SevenNet-l3i5 (machine-learned potential) predicts that Ca2GeSe4 (Cmmm) (remark: without LO-TO splitting) has a highest Γ-point phonon frequency of 228 cm⁻¹. r2SCAN+SOC gives Pd2AuCuSn4 (P312) an atomic volume of 20.3 Å3/atom. DFT (PBEsol) predicts that Sr$_3$Cd$_4$Si$_2$ (strontium cadmium silicide) (C2/m, No. 12) has an average DOS within approximately ±0.2 eV of the Fermi level of 0.364 states/eV per atom. r2SCAN-L gives intermetallic Co$_3$Ni$_4$ (I4/mmm, No. 139) (+2.4% uniaxial strain along [001]) a magnetic moment of 1.08 μ_B/atom. MACE-MPA-0 (machine-learned potential) gives Ge2 In1 Lu1 O7 (C2/m, No. 12) a min. optical phonon freq. at Γ (imag. as negative) of 34.43 cm⁻¹. PET-MAD-S 1.6+D3(BJ) (machine-learned potential) predicts that Bi2 S1 Sb2 Te5 (P2/m, No. 10) (+1.5% biaxial strain in the (001) plane) has an atomic volume of 32.7 Å3/atom. PET-MAD-S 1.6 (machine-learned potential) predicts that CaSb4 (P21/c) has a formation enthalpy of -0.38 eV/atom. HSE06 hybrid DFT predicts that intermetallic EuMgAl$_3$ (I-4m2, No. 119) has a formation enthalpy of -0.26 eV/atom.